Calculated properties

DFT-r2SCAN run on RbBe2(BO3)F2 (R32) (remark: without LO-TO splitting) finished: highest-frequency Γ mode without LO–TO splitting = 1305 cm-1